Simulation summary

crystal  symmetry  method  remark  electron effective mass m* [mₑ]
Ba3Mg2Cu2Sb4  No. 164  LDA  doubtful: the gap is so narrow that the bands may be inverted  0.48